Task: estimate the hybrid DFT (HSE06) result for GeS₂ (germanium(IV) sulfide) (space group I4̄2d).
Answer: calculated E_gap 3.69 eV
When GeS2 (phase not stated) is measured, the band gap is 3.4 eV.

Task: estimate the hybrid DFT (HSE06) result for zinc blende ruthenium carbide.
Answer: calculated E_gap 1.27 eV